hydrogen impurity at the CSL Σ5 (310)[001] symmetric tilt boundary in fcc gold (solute on the Au site 1.3 Å away from the interface plane, boundary area of 0.54 nm² per solute atom) was studied in r²SCAN (remark: this method missed its lab check; the solute relaxes over 1 Å off that site), where its solute trapping energy relative to an interstitial site in bulk Au, negative if trapped equals -0.34 eV.